Relaxed structures from a DFT study of interstitial Ag in MgZnSe2 (P-4m2)

They can include metastable forms and reference structures, such as a clean host or a free molecule. Learned potentials proposed many of the starting structures, and made any amorphous part.

A periodic cell (AgMg12Se24Zn12, charge +1), relaxed in r2SCAN+rVV10 with forces of up to 0.14 eV/Å left:
49
Lattice="-4.0806 -8.1612 -5.8158 4.0806 -8.1612 5.8158 -8.1612 4.0806 5.8158" pbc="T T T"
Zn -2.049 -10.202 -2.898
Zn -2.038 -6.123 -2.863
Zn -6.246 -6.131 -2.824
Se -2.064 -12.242 -1.533
Se -6.12 -8.181 -1.519
Se -2.044 -8.166 -1.527
Se -6.103 -4.068 -1.532
Se -2.033 -4.076 -1.533
Mg -0.063 -12.185 -0.002
Mg -8.142 -8.171 0.019
Mg -4.079 -8.16 -0.001
Mg -0.018 -8.148 0.009
Mg -8.11 -4.13 0.002
Mg -4.063 -4.09 -0.007
Mg -0.011 -4.09 0.009
Mg -0.057 -0.055 -0.002
Se -4.079 -10.197 1.524
Se -0.007 -10.183 1.529
Se -8.167 -6.134 1.538
Se -4.057 -6.121 1.518
Se 0 -6.118 1.525
Se 0.009 -2.056 1.529
Se -4.048 -2.043 1.504
Se -0.075 -14.282 1.558
Se -8.074 -2.038 1.564
Zn -6.102 -5.996 2.825
Zn -6.123 -10.2 2.86
Zn -2.045 -10.189 2.898
Zn 2.02 -10.201 2.914
Zn -2.023 -6.11 2.913
Zn 2.029 -6.117 2.906
Zn -2.025 -2.053 2.901
Zn -5.973 -2.046 2.989
Se -6.121 -12.314 4.255
Se -2.029 -8.156 4.278
Se 2.027 -8.159 4.275
Se -6.127 -8.093 4.257
Se -6.118 -4.075 4.325
Se -2.046 -4.077 4.291
Se -6.113 -0.012 4.325
Ag -6.117 -10.204 5.822
Mg 0.003 -8.168 5.799
Mg -4.029 -8.11 5.81
Mg -4.061 -4.073 5.827
Mg -0.013 -4.064 5.808
Se -4.103 -6.108 7.349
Se -0.014 -6.121 7.316
Se -4.091 -2.043 7.351
Zn -2.05 -6.251 8.646

A periodic cell (AgMg12Se24Zn12, charge +3), relaxed in r2SCAN+rVV10 with forces of up to 0.14 eV/Å left:
49
Lattice="-4.0806 -8.1612 -5.8158 4.0806 -8.1612 5.8158 -8.1612 4.0806 5.8158" pbc="T T T"
Zn -2.047 -10.201 -2.903
Zn -6.246 -6.134 -2.828
Zn -2.033 -6.124 -2.842
Se -2.079 -12.242 -1.544
Se -6.115 -8.18 -1.538
Se -2.052 -8.172 -1.539
Se -6.089 -4.074 -1.547
Se -2.032 -4.072 -1.544
Mg -0.076 -12.172 -0.007
Mg -8.133 -8.177 0.009
Mg -4.085 -8.165 0.002
Mg -0.032 -8.148 0.01
Mg -8.085 -4.144 -0.001
Mg -4.059 -4.1 -0.006
Mg -0.014 -4.096 0.001
Mg -0.066 -0.068 -0.011
Se -4.074 -10.196 1.536
Se -0.013 -10.181 1.54
Se -4.055 -6.129 1.532
Se -0.002 -6.117 1.536
Se 0.005 -2.064 1.538
Se -4.048 -2.046 1.506
Se -0.054 -14.285 1.557
Se -8.161 -6.147 1.557
Se -8.09 -2.039 1.574
Zn -6.119 -10.198 2.835
Zn -6.09 -5.989 2.827
Zn -2.05 -10.189 2.908
Zn 2.014 -10.204 2.908
Zn -2.023 -6.104 2.914
Zn 2.024 -6.117 2.908
Zn -2.028 -2.053 2.907
Zn -5.962 -2.046 2.984
Se -6.115 -12.299 4.256
Se -2.027 -8.152 4.268
Se 2.02 -8.16 4.262
Se -6.125 -8.109 4.259
Se -6.132 -4.072 4.32
Se -2.058 -4.075 4.279
Se -6.112 -0.012 4.317
Ag -6.111 -10.203 5.821
Mg 0.002 -8.16 5.806
Mg -4.011 -8.091 5.816
Mg -4.067 -4.066 5.827
Mg -0.026 -4.057 5.813
Se -0.013 -6.112 7.322
Se -4.1 -6.094 7.369
Se -4.097 -2.039 7.369
Zn -2.042 -6.256 8.643

A periodic cell (AgMg12Se24Zn12, charge -3), relaxed in r2SCAN+rVV10:
49
Lattice="-4.0806 -8.1612 -5.8158 4.0806 -8.1612 5.8158 -8.1612 4.0806 5.8158" pbc="T T T"
Zn -2.149 -6.097 -2.96
Zn -6.189 -6.075 -2.934
Se -6.22 -8.289 -1.812
Se -2.018 -12.231 -1.708
Se -2.179 -3.991 -1.621
Se -6.31 -4.076 -1.498
Se -2.511 -7.583 -1.056
Mg -3.959 -12.094 -0.097
Mg -0.156 -4.202 -0.082
Mg -4.204 -4.169 -0.028
Mg -4.698 -7.779 0.261
Mg -8.545 -4.422 0.487
Se -7.132 -6.523 1.007
Se -0.11 -14.214 1.409
Se -4.065 -10.058 1.441
Se 0.084 -6.272 1.386
Se -0.256 -2.187 1.36
Se -4.239 -2.026 1.397
Se -0.043 -10.188 1.497
Se -8.169 -2.051 1.559
Se -3.995 -5.889 1.863
Ag -10.553 -4.69 2.31
Zn -2.193 -2.188 2.709
Zn -6.018 -10.226 2.885
Zn -2.057 -10.246 2.917
Zn 1.988 -10.131 2.87
Zn -1.834 -6.088 2.855
Zn -6.148 -1.918 2.884
Zn -8.7 -6.022 3.279
Zn -6.171 -6.045 3.272
Se -6.086 -12.245 4.239
Se -1.958 -8.153 4.253
Se 2.092 -8.129 4.256
Se -1.962 -4.07 4.304
Se -6.219 0.102 4.262
Se -5.981 -8.277 4.376
Se -6.032 -3.828 4.402
Mg -8.356 -4.294 5.468
Mg -4.112 -0.233 5.608
Mg -8.174 -8.056 5.655
Mg -3.935 -8.23 5.839
Mg 0.058 -8.117 5.774
Mg -3.982 -4.079 5.817
Mg -8.096 4.012 5.816
Se -0.044 -6.029 7.232
Se -4.113 -6.137 7.288
Se -4.011 -2.081 7.353
Zn -2.061 -6.048 8.647
Zn -6.129 -2.045 8.662

A periodic cell (AgMg12Se24Zn12, charge -2, net moment 1 μB), relaxed in r2SCAN+rVV10:
49
Lattice="-4.0806 -8.1612 -5.8158 4.0806 -8.1612 5.8158 -8.1612 4.0806 5.8158" pbc="T T T"
Zn -6.213 -6.089 -2.93
Zn -2.165 -6 -2.907
Se -6.225 -8.284 -1.799
Se -2.018 -12.237 -1.681
Se -2.162 -3.932 -1.592
Se -6.303 -4.068 -1.513
Se -2.506 -7.565 -1.092
Mg -0.217 -8.325 -0.301
Mg -3.976 -12.1 -0.088
Mg -0.115 -4.177 -0.088
Mg -4.201 -4.151 -0.041
Mg -4.685 -7.812 0.229
Mg -8.396 -4.362 0.34
Se -7.183 -6.504 1.042
Se -0.159 -2.129 1.337
Se -0.101 -14.252 1.449
Se 0.082 -6.246 1.383
Se -4.204 -2.046 1.418
Se -0.062 -10.19 1.483
Se -4.097 -10.061 1.456
Se -8.219 -2.082 1.577
Se -3.951 -5.921 1.799
Ag -10.528 -4.711 2.381
Zn -2.114 -2.159 2.703
Zn 1.981 -10.104 2.84
Zn -6.044 -10.218 2.907
Zn -2.076 -10.219 2.902
Zn -1.82 -6.113 2.879
Zn -6.149 -1.993 2.876
Zn -6.003 -6.05 3.187
Zn -8.659 -6.066 3.313
Se 2.019 -8.111 4.234
Se -6.203 0.05 4.237
Se -6.112 -12.252 4.282
Se -2.003 -8.161 4.274
Se -1.956 -4.067 4.269
Se -6.041 -8.233 4.37
Se -6.061 -3.912 4.393
Mg -4.114 -0.244 5.621
Mg -8.21 -8.124 5.723
Mg -3.997 -8.237 5.849
Mg 0.016 -8.126 5.794
Mg -3.975 -4.096 5.801
Se -0.055 -6.029 7.245
Se -4.108 -6.14 7.299
Se -4.019 -2.1 7.349
Zn -2.059 -6.069 8.668
Zn -6.127 -2.024 8.655
Mg -4.114 -4.111 11.575

A periodic cell (AgMg12Se24Zn12, net moment 1 μB), relaxed in r2SCAN+rVV10:
49
Lattice="-4.0806 -8.1612 -5.8158 4.0806 -8.1612 5.8158 -8.1612 4.0806 5.8158" pbc="T T T"
Zn -6.291 -6.131 -2.797
Se -2.032 -4.083 -1.555
Se -2.05 -12.238 -1.529
Se -6.137 -8.192 -1.482
Se -2.041 -8.15 -1.54
Se -6.142 -4.052 -1.503
Mg -4.081 -12.237 0.008
Mg -0.02 -12.223 -0.001
Mg -4.073 -8.159 0.002
Mg -0.004 -8.151 -0.006
Mg -8.177 -4.058 0.001
Mg -4.065 -4.065 -0.031
Mg -0.007 -4.083 -0.004
Mg -0.018 -0.013 -0.001
Mg -8.147 -8.162 0.064
Se -4.096 -10.198 1.536
Se -0.02 -10.191 1.522
Se -8.175 -6.079 1.515
Se -4.043 -6.093 1.486
Se 0.002 -6.117 1.525
Se -4.015 -2.043 1.516
Se 0.015 -2.043 1.525
Se -0.172 -14.279 1.617
Se -7.988 -2.026 1.624
Zn -6.1 -5.959 2.804
Zn -2.056 -10.196 2.899
Zn 2.026 -10.206 2.892
Zn -10.197 -6.115 2.912
Zn -2.031 -6.115 2.906
Zn 2.038 -6.12 2.91
Zn -10.195 -2.038 2.872
Zn -2.005 -2.047 2.913
Zn -6.122 -10.214 2.953
Zn -5.94 -2.039 3.023
Se -6.134 -12.416 4.199
Se -6.134 -8 4.189
Se -2.035 -8.159 4.276
Se 2.043 -8.17 4.271
Se -6.086 -4.073 4.341
Se -2.032 -4.085 4.295
Se -6.091 -0.01 4.349
Ag -6.133 -10.199 5.819
Mg -4.077 -8.176 5.779
Mg 0.011 -8.182 5.791
Mg -4.046 -4.088 5.848
Se -4.127 -6.164 7.304
Se -0.033 -6.148 7.302
Se -4.074 -2.053 7.375
Zn -2.081 -6.29 8.623

A periodic cell (AgMg12Se24Zn12, charge +2, net moment 1 μB), relaxed in r2SCAN+rVV10 with forces of up to 0.12 eV/Å left:
49
Lattice="-4.0806 -8.1612 -5.8158 4.0806 -8.1612 5.8158 -8.1612 4.0806 5.8158" pbc="T T T"
Zn -2.048 -10.201 -2.899
Zn -2.034 -6.123 -2.853
Zn -6.252 -6.131 -2.821
Se -2.072 -12.243 -1.539
Se -6.116 -8.181 -1.528
Se -2.047 -8.168 -1.532
Se -6.095 -4.069 -1.54
Se -2.033 -4.074 -1.539
Mg -0.072 -12.18 -0.003
Mg -8.135 -8.175 0.013
Mg -4.083 -8.162 0.001
Mg -0.024 -8.149 0.009
Mg -8.095 -4.137 -0.002
Mg -4.062 -4.095 -0.007
Mg -0.014 -4.093 0.003
Mg -0.065 -0.063 -0.008
Se -4.077 -10.196 1.529
Se -0.01 -10.183 1.534
Se -4.055 -6.125 1.524
Se -0.002 -6.117 1.528
Se 0.007 -2.061 1.534
Se -4.047 -2.045 1.504
Se -0.066 -14.286 1.56
Se -8.164 -6.14 1.55
Se -8.081 -2.037 1.571
Zn -6.121 -10.201 2.846
Zn -6.093 -5.99 2.824
Zn -2.049 -10.188 2.901
Zn 2.016 -10.202 2.91
Zn -2.023 -6.107 2.915
Zn 2.024 -6.118 2.905
Zn -2.027 -2.053 2.905
Zn -5.962 -2.046 2.988
Se -6.12 -12.308 4.257
Se -2.028 -8.154 4.272
Se 2.022 -8.16 4.268
Se -6.127 -8.101 4.257
Se -6.124 -4.073 4.324
Se -2.05 -4.076 4.285
Se -6.112 -0.011 4.322
Ag -6.115 -10.202 5.823
Mg 0.001 -8.164 5.803
Mg -4.017 -8.098 5.81
Mg -4.06 -4.07 5.826
Mg -0.021 -4.06 5.812
Se -0.014 -6.116 7.319
Se -4.102 -6.101 7.36
Se -4.095 -2.041 7.361
Zn -2.046 -6.256 8.642

A periodic cell (AgMg12Se24Zn12, charge +1), relaxed in r2SCAN+rVV10:
49
Lattice="-4.0806 -8.1612 -5.8158 4.0806 -8.1612 5.8158 -8.1612 4.0806 5.8158" pbc="T T T"
Zn -6.135 -6.1 -2.934
Zn -2.058 -10.094 -2.78
Se -5.998 -8.182 -1.616
Se -2.213 -4.084 -1.598
Se -2.075 -12.246 -1.454
Se -2.041 -8.088 -1.484
Se -6.181 -4.095 -1.519
Mg -7.959 -8.173 -0.119
Mg -0.221 -4.103 -0.13
Mg 0.007 -12.226 0.022
Mg -4.074 -8.17 0.046
Mg 0.008 -8.158 0.021
Mg -8.199 -4.081 0.02
Mg -4.173 -4.087 0.027
Mg -0.007 -0.011 0.006
Se -0.031 -14.289 1.494
Se -4.111 -10.212 1.544
Se -0.055 -10.187 1.527
Se -8.16 -6.153 1.535
Se -4.103 -6.124 1.54
Se -0.037 -6.096 1.533
Se -0.013 -2.084 1.51
Se -4.111 -2.056 1.558
Se -8.158 -2.045 1.55
Zn -10.235 -2.037 2.848
Zn -6.126 -10.195 2.946
Zn -2.079 -10.212 2.932
Zn 1.996 -10.2 2.865
Zn -6.112 -6.148 2.944
Zn -2.086 -6.131 2.945
Zn -2.062 -2.111 2.906
Zn 2.01 -6.24 3.02
Zn -6.134 -2.071 2.956
Se -6.146 -12.24 4.308
Se -6.128 -8.169 4.323
Se -2.063 -8.173 4.306
Se 2.003 -8.228 4.345
Se -6.132 -4.109 4.317
Se -2.072 -4.1 4.323
Se -6.134 -0.02 4.378
Mg -4.087 -8.164 5.843
Mg -4.108 -4.099 5.848
Mg -0.054 -8.181 5.856
Mg -0.06 -4.104 5.872
Ag -6.13 0.02 7.28
Se -0.041 -6.151 7.378
Se -4.089 -6.133 7.379
Se -4.098 -2.022 7.355
Zn -2.062 -6.129 8.778

A periodic cell (AgMg12Se24Zn12, charge +1), relaxed in r2SCAN+rVV10 with forces of up to 0.10 eV/Å left:
49
Lattice="-4.0806 -8.1612 -5.8158 4.0806 -8.1612 5.8158 -8.1612 4.0806 5.8158" pbc="T T T"
Ag -4.073 -8.164 -2.904
Zn -6.171 -6.066 -2.925
Se -2.065 -12.246 -1.534
Se -6.116 -4.076 -1.522
Se -2.072 -4.082 -1.544
Se -6.225 -8.16 -1.449
Se -1.931 -8.154 -1.436
Mg -4.083 -12.242 0.01
Mg -8.161 -4.079 -0.013
Mg -4.085 -4.081 0.003
Mg -4.081 -8.158 0.085
Se -0.006 -14.191 1.427
Se -0.01 -2.14 1.432
Se -4.076 -10.219 1.534
Se -8.148 -6.09 1.54
Se -4.075 -6.098 1.535
Se -8.144 -2.047 1.512
Se -4.091 -2.036 1.508
Se 0 -10.224 1.55
Se 0.002 -6.099 1.553
Zn -6.113 -10.206 2.907
Zn -2.048 -10.196 2.917
Zn -10.167 -6.159 2.901
Zn -6.101 -6.116 2.92
Zn -2.046 -6.129 2.919
Zn -6.112 -2.054 2.903
Zn -2.102 -2.092 2.909
Zn -10.15 -2.007 2.891
Se -6.102 -12.247 4.276
Se -6.09 -8.162 4.271
Se -2.048 -8.162 4.29
Se 2.013 -8.172 4.272
Se -6.108 -4.078 4.293
Se -2.03 -4.089 4.299
Se -6.105 -0.003 4.261
Mg -8.15 -8.044 5.707
Mg -8.165 -0.12 5.704
Mg -4.075 -8.157 5.821
Mg -0.011 -8.164 5.801
Mg -4.07 -4.084 5.812
Mg -8.031 -4.08 5.932
Mg -4.198 -0.003 5.922
Se -4.075 -6.12 7.335
Se -0.011 -6.132 7.325
Se -4.079 -2.066 7.36
Zn -6.102 -6.125 8.709
Zn -2.043 -6.115 8.711
Zn -6.112 -2.05 8.73
Mg -4.087 -4.086 11.533

A periodic cell (AgMg12Se24Zn12, net moment 1 μB), relaxed in r2SCAN+rVV10 with forces of up to 0.20 eV/Å left:
49
Lattice="-4.0806 -8.1612 -5.8158 4.0806 -8.1612 5.8158 -8.1612 4.0806 5.8158" pbc="T T T"
Zn -6.102 -6.179 -2.963
Se -2.052 -12.09 -1.663
Se -6.116 -8.214 -1.56
Se -6.106 -4.135 -1.58
Se -2.002 -8.211 -1.501
Se -2.01 -4.17 -1.478
Mg -8.141 -4.121 -0.061
Mg -4.078 -8.213 -0.031
Mg -4.092 -4.139 -0.019
Mg 0.024 -4.149 0.043
Mg -0.021 -0.059 -0.03
Se -0.044 -10.304 1.475
Se -4.104 -10.248 1.503
Se -8.103 -6.151 1.451
Se -4.075 -6.18 1.502
Se 0.009 -6.2 1.542
Se -8.094 -2.106 1.498
Se -4.07 -2.107 1.52
Se -0.011 -2.065 1.489
Se 0.158 -14.334 1.598
Zn -10.163 -5.989 2.754
Zn -6.142 -10.261 2.878
Zn -2.061 -10.256 2.872
Zn -6.1 -6.176 2.891
Zn -2.043 -6.187 2.887
Zn 2.026 -6.194 2.947
Zn -6.088 -2.114 2.91
Zn -2.029 -2.098 2.894
Zn -10.028 -2.103 2.994
Se 2.006 -8.434 4.182
Se -6.144 -12.279 4.289
Se -6.123 -8.223 4.256
Se -2.052 -8.227 4.262
Se -6.108 -4.151 4.288
Se -2.043 -4.143 4.266
Se -6.125 -0.087 4.313
Ag 2.095 -6.177 5.694
Mg -8.169 -8.221 5.756
Mg -4.085 -8.239 5.78
Mg -0.034 -8.242 5.808
Mg -8.128 -4.152 5.83
Mg -4.07 -4.143 5.811
Mg 0.004 -4.107 5.776
Mg -4.064 -0.071 5.804
Se -4.095 -6.208 7.299
Se -4.11 -2.109 7.344
Se -0.122 -6.17 7.386
Zn -6.152 -6.385 8.603
Zn -2.157 -6.193 8.798

A periodic cell (AgMg12Se24Zn12, net moment 1 μB), relaxed in r2SCAN+rVV10:
49
Lattice="-4.0806 -8.1612 -5.8158 4.0806 -8.1612 5.8158 -8.1612 4.0806 5.8158" pbc="T T T"
Zn -2.034 -6.074 -2.853
Zn -6.16 -6.017 -2.814
Se -2.043 -12.265 -1.491
Se -2.048 -8.145 -1.504
Se -6.138 -4.021 -1.485
Se -2.063 -4.039 -1.471
Se -6.139 -8.132 -1.374
Mg 0.002 -12.251 0.017
Mg -4.083 -12.223 0.018
Mg -0.029 -8.162 0.032
Mg -4.1 -4.06 0.039
Mg -0.005 -4.073 0.019
Mg -4.051 -8.133 0.052
Mg -8.166 -4.059 0.053
Se -4.1 -10.191 1.533
Se -0.049 -10.211 1.529
Se -0.022 -6.112 1.535
Ag -2.048 0.006 1.543
Se 0.038 -14.265 1.565
Se -8.148 -6.095 1.559
Se -4.086 -6.091 1.553
Se 0.078 -2.065 1.572
Se -8.198 -2.023 1.558
Se -4.173 -2.042 1.571
Zn -6.136 -10.183 2.909
Zn -2.07 -10.183 2.897
Zn 1.995 -10.212 2.889
Zn -6.116 -6.108 2.933
Zn -2.05 -6.111 2.9
Zn 2.028 -6.11 2.897
Zn -6.193 -2.081 2.946
Zn -10.151 -6.133 2.965
Zn -2.052 -2.114 2.997
Se 2.019 -8.164 4.227
Se -6.08 -12.226 4.284
Se -6.141 -8.157 4.29
Se -2.117 -8.151 4.273
Se -6.144 -4.098 4.348
Se -2.06 -4.107 4.333
Se -6.144 -0.004 4.3
Mg -0.092 -8.157 5.745
Mg -8.098 -12.249 5.752
Mg -4.13 -8.166 5.837
Mg -4.107 -4.082 5.858
Mg -4.146 0.024 5.872
Se -4.121 -6.133 7.351
Se -0.092 -6.087 7.361
Se -4.088 -2.034 7.354
Zn -2.109 -6.123 8.744

A periodic cell (AgMg12Se24Zn12, charge -1), relaxed in r2SCAN+rVV10:
49
Lattice="-4.0806 -8.1612 -5.8158 4.0806 -8.1612 5.8158 -8.1612 4.0806 5.8158" pbc="T T T"
Zn -6.089 -6.11 -2.888
Se -2.11 -12.261 -1.77
Se -2.046 -8.198 -1.512
Se -6.134 -8.125 -1.521
Se -2.038 -4.065 -1.526
Se -6.105 -4.094 -1.408
Mg -0.012 -16.288 -0.019
Mg -0.285 -12.253 0.038
Mg -3.923 -12.213 0.028
Mg -8.161 -8.156 0.014
Mg -4.105 -8.112 0.004
Mg -4.054 -4.071 0.028
Mg -0.02 -4.08 0.005
Mg -8.189 -4.047 -0.017
Se -4.329 -10.107 1.503
Se 0.227 -10.136 1.467
Se -8.177 -6.091 1.499
Se -0.137 -6.137 1.479
Se -8.142 -2.021 1.537
Se -4.047 -2.015 1.53
Se -0.048 -2.011 1.473
Se 0.087 -14.334 1.562
Se -4.107 -6.096 1.568
Zn -2.089 -11.833 1.904
Ag -2.011 -9.327 2.559
Zn 1.924 -6.157 2.782
Zn -10.242 -6.094 2.821
Zn -6.268 -10.129 2.939
Zn -6.169 -6.133 2.927
Zn -10.153 -2.06 2.938
Zn -6.084 -2.014 2.887
Zn -2.027 -1.986 2.933
Zn 2.093 -10.112 2.986
Zn -2.095 -5.969 2.983
Se -6.149 -12.213 4.281
Se 1.988 -8.076 4.335
Se -6.079 -4.056 4.25
Se -1.974 -3.964 4.344
Se -6.13 -0.012 4.325
Se -6.295 -8.134 4.359
Se -2.142 -7.803 4.561
Mg -8.119 -4.079 5.762
Mg -4.048 -4.101 5.803
Mg -4.251 -8.11 5.881
Mg -0.039 -8.105 5.875
Se -4.17 -2.062 7.302
Se -4.081 -6.079 7.408
Se -0.044 -6.112 7.42
Zn -2.053 -6.138 8.755

A periodic cell (AgMg12Se24Zn12, charge +1), relaxed in r2SCAN+rVV10 with forces of up to 0.11 eV/Å left:
49
Lattice="-4.0806 -8.1612 -5.8158 4.0806 -8.1612 5.8158 -8.1612 4.0806 5.8158" pbc="T T T"
Zn -6.175 -6.154 -2.962
Zn -2.058 -10.241 -2.851
Zn -2.067 -6.138 -2.848
Se -6.304 -8.188 -1.597
Se -2.04 -12.284 -1.497
Se -6.168 -4.177 -1.482
Se -2.07 -4.09 -1.505
Se -2.057 -8.192 -1.431
Mg -4.314 -8.2 -0.132
Mg -4.059 -12.261 0.02
Mg -0.012 -12.286 0.031
Mg -8.217 -4.113 0.038
Mg -4.1 -4.12 0
Mg -0.042 -4.095 0.023
Mg 0 -0.027 0.024
Ag -2.063 -8.173 1.446
Se -4.126 -10.199 1.525
Se -0.016 -10.207 1.537
Se -4.096 -6.185 1.511
Se 0.005 -6.171 1.533
Se -4.118 -2.072 1.488
Se -0.011 -14.319 1.563
Se -8.194 -6.145 1.564
Se -8.205 -2.083 1.562
Se 0.001 -2.061 1.557
Zn -2.082 -2.058 2.845
Zn -6.169 -10.229 2.946
Zn 2.04 -10.212 2.938
Zn -6.145 -6.2 2.91
Zn 2.055 -6.161 2.941
Zn -6.137 -2.031 2.883
Zn -2.074 -10.342 3.002
Zn -2.046 -6.03 3.016
Se -5.994 -4.112 4.202
Se -6.141 -12.272 4.3
Se -6.14 -8.197 4.321
Se -2.069 -8.188 4.344
Se 2.043 -8.187 4.315
Se -2.032 -4.031 4.328
Se -6.187 -0.026 4.297
Mg -7.959 -4.114 5.703
Mg 0.012 -8.177 5.821
Mg -4.186 -0.012 5.848
Mg -4.127 -8.204 5.865
Mg -4.063 -4.105 5.857
Se -0.059 -6.137 7.33
Se -4.107 -6.149 7.351
Se -4.097 -2.057 7.352
Zn -2.078 -6.148 8.743

A periodic cell (AgMg12Se24Zn12, net moment 1 μB), relaxed in r2SCAN+rVV10:
49
Lattice="-4.0806 -8.1612 -5.8158 4.0806 -8.1612 5.8158 -8.1612 4.0806 5.8158" pbc="T T T"
Zn -6.089 -6.19 -2.819
Se -2.094 -12.236 -1.644
Se -6.137 -8.191 -1.495
Se -2.058 -8.168 -1.525
Se -2.036 -4.072 -1.526
Se -6.114 -4.132 -1.438
Mg -0.097 -12.273 -0.055
Mg -4.088 -8.138 0
Mg -8.201 -4.056 -0.005
Mg -4.047 -4.059 0.013
Mg -0.003 -4.074 -0.004
Se -4.225 -10.193 1.487
Se 0.129 -10.203 1.461
Se -8.179 -6.096 1.516
Se -4.104 -6.102 1.531
Se -0.076 -6.121 1.503
Se -8.17 -2.024 1.527
Se -4.096 -2.005 1.512
Se -0.03 -2.017 1.492
Se 0.014 -14.29 1.55
Zn -2.097 -11.77 1.97
Ag -2.012 -9.305 2.692
Zn 1.971 -6.13 2.848
Zn -6.219 -10.191 2.918
Zn -10.23 -6.089 2.858
Zn -6.146 -6.104 2.906
Zn -2.087 -5.971 2.925
Zn -10.188 -2.042 2.919
Zn -6.124 -2.014 2.898
Zn -2.058 -1.992 2.872
Zn 2.061 -10.158 2.97
Se -6.155 -12.218 4.296
Se -6.178 -8.152 4.283
Se 1.992 -8.111 4.312
Se -6.125 -4.055 4.264
Se -2.073 -3.959 4.287
Se -6.128 0.012 4.292
Se -2.094 -7.72 4.603
Mg -0.01 -4.088 5.749
Mg 4.05 -8.136 5.806
Mg -8.16 -4.072 5.781
Mg -4.104 -4.075 5.81
Mg -4.105 0.015 5.829
Mg -4.203 -8.104 5.89
Mg 0.011 -8.078 5.893
Se -4.145 -2.036 7.325
Se -4.105 -6.061 7.399
Se 0.012 -6.049 7.427
Zn -2.06 -6.106 8.738

A periodic cell (AgMg12Se24Zn12, charge +2, net moment 1 μB), relaxed in r2SCAN+rVV10 with forces of up to 0.18 eV/Å left:
49
Lattice="-4.0806 -8.1612 -5.8158 4.0806 -8.1612 5.8158 -8.1612 4.0806 5.8158" pbc="T T T"
Zn -6.125 -6.109 -3.008
Se -2.055 -8.155 -1.57
Se -6.281 -4.077 -1.643
Se -2.032 -12.208 -1.525
Se -6.086 -8.063 -1.509
Se -2.036 -4.068 -1.503
Mg -4.281 -4.103 -0.205
Mg -4.04 -12.216 0.009
Mg -0.056 -8.156 -0.019
Mg -8.119 -8.132 0.012
Mg -4.04 -8.126 -0.009
Mg -8.241 -4.055 -0.023
Ag -2.044 -4.083 1.433
Se 0.025 -14.264 1.499
Se -4.127 -10.159 1.499
Se -0.005 -10.185 1.522
Se -8.173 -6.082 1.505
Se -4.083 -6.06 1.54
Se -0.046 -6.051 1.511
Se -4.032 -2.116 1.511
Se -0.012 -2.064 1.49
Se -8.154 -2.031 1.517
Zn -2.077 -10.194 2.83
Zn -6.152 -10.182 2.889
Zn 2.028 -10.164 2.896
Zn -10.191 -6.129 2.893
Zn -6.173 -6.082 2.913
Zn 2.039 -6.051 2.907
Zn -6.122 -2.109 2.876
Zn -10.193 -2.034 2.891
Zn -2.061 -6.223 3.061
Zn -2.008 -1.932 3.051
Se -5.949 -0.001 4.148
Se 2.015 -8.121 4.242
Se -6.171 -12.232 4.254
Se -2.049 -8.24 4.331
Se -6.115 -8.137 4.256
Se -6.15 -4.072 4.322
Se -2.047 -4.059 4.362
Mg -7.946 0.021 5.609
Mg -4.115 -8.152 5.817
Mg 0.029 -8.19 5.793
Mg -8.142 -8.137 5.789
Mg 4.041 -8.132 5.773
Mg -4.125 -4.066 5.852
Se -4.097 -6.126 7.346
Se -0.003 -6.137 7.278
Se -4.112 -2.008 7.333
Zn -2.026 -6.071 8.652

A periodic cell (AgMg12Se24Zn12, charge +1), relaxed in r2SCAN+rVV10:
49
Lattice="-4.0806 -8.1612 -5.8158 4.0806 -8.1612 5.8158 -8.1612 4.0806 5.8158" pbc="T T T"
Mg -4.08 -8.137 -5.754
Zn -6.068 -6.068 -2.861
Zn -2.022 -6.081 -2.88
Se -1.86 -12.212 -1.603
Se -6.095 -8.111 -1.499
Se -2.047 -8.123 -1.51
Se -6.071 -4.041 -1.494
Se -2.01 -4.045 -1.502
Mg -3.832 -12.207 -0.11
Mg -8.118 -8.144 0.017
Mg -4.065 -8.113 0.027
Mg -0.043 -8.115 0.04
Mg -0.004 -4.051 0.05
Mg -8.093 -4.032 0.03
Mg -4.035 -4.043 0.034
Se 0.025 -14.246 1.55
Se -4.027 -10.191 1.535
Se 0.04 -10.157 1.548
Se -8.138 -6.095 1.503
Se -8.162 -1.988 1.531
Se -4.03 -6.082 1.563
Se 0.022 -6.085 1.571
Se -4.038 -2.012 1.572
Se 0.016 -2.02 1.572
Zn -1.982 -10.177 2.938
Zn -6.105 -6.092 2.866
Zn -10.159 -6.048 2.895
Zn -6.116 -2.01 2.872
Zn 2.049 -10.162 2.962
Zn -6.076 -10.073 3.033
Zn -2.006 -6.104 2.967
Zn -2.007 -1.998 2.967
Se -6.243 -4.053 4.229
Se -6.063 -8.066 4.338
Se -1.998 -8.143 4.325
Se 2.066 -8.131 4.337
Se -6.095 -12.212 4.368
Se -2.009 -4.053 4.388
Se -6.109 -0.04 4.356
Mg -4.26 -4.059 5.7
Mg -4.016 -8.114 5.848
Mg -8.094 -8.123 5.871
Mg 0.027 -8.14 5.857
Ag -2.006 -4.063 7.269
Se -4.039 -2.052 7.342
Se -4.066 -6.057 7.364
Se 0.039 -6.061 7.363
Zn -6.092 -2.058 8.736
Zn -2.008 -6.205 8.849
